Formula  Space group  Case  Method  Remark  Result
calcium platinum oxide (Ca2PtO4)  #65  neutral vacancy on the calcium sublattice, vs. pure elements, 28 atoms/cell  DFT-PBEsol  doubtful  energy of formation 7.3 eV
Hf2ZrIrAu2Al3  #38  (010) surface, 5.8 Å thick  DFT-PBEsol  -  surface formation energy 2.1 J m-2
chromium gold gallium carbide (Cr4AuGaC2)  #187  selenium-on-carbon substitution, substituted fraction x = 1/8  DFT (r2SCAN)  doubtful: the cells may be in different spin or electronic states, so their differences needn't come from the stated change  average DOS within approximately ±0.4 eV of the Fermi level 0.597 states/eV per atom
epsilon-tantalum mononitride  #189  -  vdW-DF-C09  -  average DOS within approximately ±0.4 eV of the Fermi level 0.115 states/eV per atom
AgInBi intermetallic  #71  (001) surface, 17.6 Å thick  DFT-PBEsol  -  work function Φ 4.3 eV
Na2LaSbTeS3  #6  -  PET-OMAD-S (machine-learned potential)  -  E_f -1.1 eV per atom
monoclinic InVO4  C2/m  -  LAK  -  computed maximum bandgap in the neighbourhood of the Fermi energy 3.664 eV; computed energy gap between occupied and unoccupied states 3.664 eV
NiIn6Bi2 intermetallic  #189  (10-10) surface, 20.6 Å thick  DFT (r2SCAN)  -  mean nearest-neighbour (NN) spacing 2.830 Å; film thickness (nucleus to nucleus) 17.96 Å; shortest interatomic distance d_min 2.696 Å
TaWMoP3  P-6m2  Nb substituting for Ta (site 1 of 2), 1 in 6  r2SCAN+SOC  -  average DOS within approximately ±0.4 eV of the Fermi level 0.415 states/eV per atom
scandium gallium nitride (Sc3GaN)  #221  neutral antisite gallium on the nitrogen sublattice, 35 atoms/cell  HISS  -  average DOS within approximately ±0.4 eV of the Fermi level 0.310 states/eV per atom
PbAt2  #186  -  mBEEF  doubtful: it includes the strain energy of another functional's geometry  E_f -0.9 eV per atom
strontium calcium indium germanide (SrCa2In2Ge)  #63  (010) surface, 11.7 Å thick  DFT (r2SCAN)  -  mean nearest-neighbour (NN) spacing 3.038 Å; film thickness (nucleus to nucleus) 9.652 Å; shortest interatomic distance d_min 2.839 Å
α-boron  -  substitutional beryllium impurity (6-fold site), substituted fraction x = 1/48  DFT (r2SCAN)  -  lattice parameter a 4.896 Å; unit cell dimension c 12.61 Å; average distance from the dopant site to its 6 nearest neighbors 1.841 Å; atomic volume change ΔΩ/Ω0 0.886 %
HfZrBi  Pnma  (010) surface, 7.8 Å film  hybrid DFT (HSE06)  -  average DOS within approximately ±0.2 eV of the Fermi level 0.749 states/eV per atom
Tl2SeBr6  #87  (101) surface, 17.7 Å thick  DFT-PBEsol  -  electron affinity 4.8 eV
TiV5Pd2  P-4m2  Ta substituting for Ti, 1 in 4  hybrid DFT (HSE06)  -  average DOS within approximately ±0.4 eV of the Fermi level 0.796 states/eV per atom
Sc10HfZrAg8 intermetallic  #139  -  DFT-PBEsol  -  E_f -0.2 eV per atom
Pb2Sn2SeTe3  P1  -  DFT-PBEsol  -  lattice parameter a 4.442 Å; b-axis length 7.673 Å; unit cell dimension c 7.705 Å
Cu2Te (cuprous telluride)  #12  neutral vacancy on the tellurium sublattice, supercell of 24 atoms, under tellurium-rich conditions  optB88-vdW  doubtful: it includes the strain energy of another functional's geometry  energy of formation 1.4 eV
Ca2Co2BC  #74  -  DFT-PBEsol  -  average DOS within approximately ±0.4 eV of the Fermi level 0.496 states/eV per atom; ΔH_mix relative to CaCoC (P4/nmm) and CaCoB (P4/nmm) 3.483 meV/atom
ScNiCu intermetallic  #107  (110) surface, 9.0 Å thick  DFT-PBEsol  -  computed band gap 0.0 eV
CaAu2AgZn2 intermetallic  #164  -  PET-OMAD-S (machine-learned potential)  -  elastic modulus C44 25.96 GPa; Hill-averaged Poisson ratio 0.332; longitudinal acoustic velocity (polycrystalline average) 3.275 km s⁻¹; polycrystalline transverse sound velocity 1.642 km s⁻¹; ΘD (elastic) 207.4 K
hafnium vanadium oxide (HfVO4)  #13  (010) surface, 10.2 Å thick  DFT (r2SCAN)  -  largest atomic spin magnetic moment 0.881 μB
thallium zirconium sulfide (Tl2ZrS3)  #11  -  GW (G0W0 from r2SCAN)  -  computed maximum bandgap in the neighbourhood of the Fermi energy 1.535 eV; computed energy gap between occupied and unoccupied states 1.535 eV
NbI5 (niobium pentaiodide)  #14  selenium-on-iodine substitution (site 2 of 5), substituted fraction x = 1/20  r2SCAN+D3(BJ)+SOC  doubtful: it includes the strain energy of another functional's geometry  substitution energy E_sub 1.1 eV
gallium aluminum arsenide (GaAl2As3)  #156  (11-20) surface, 6.0 Å thick  DFT (r2SCAN)  -  computed direct gap Eg,dir 0.802 eV
Ta2CS2 (tantalum carbosulfide)  #12  -  rVV10  -  volume 16 Å³ per atom
InAl4As3Sb2  Cm  (010) surface, 6.3 Å film  hybrid DFT (HSE06)  -  electron affinity 4.7 eV
iron thallium selenide (Fe2TlSe2)  #139  -  PBEsol+DMFT  -  maximum PM-phase persistent d-shell moment 2.803 μB; maximum short-time (τ = 0) d-shell moment 2.936 μB
YRh2Zn3  P6/mmm  Li substituting for Zn, 1 in 18  DFT (r2SCAN)  -  average DOS within approximately ±0.4 eV of the Fermi level 0.584 states/eV per atom
In4Ga2PAs5  #6  neutral antisite indium on the gallium sublattice (site 1 of 2), vs. pure elements, 24 atoms/cell  DFT (r2SCAN)  -  energy of formation 0.1 eV
barium hafnium titanium oxide (Ba3HfTi2O9)  #164  neutral vacancy on the barium sublattice (site 2 of 2), 30 atoms/cell  r2SCAN+D3(BJ)  -  total magnetization of the cell 2 μB; largest atomic spin magnetic moment 0.221 μB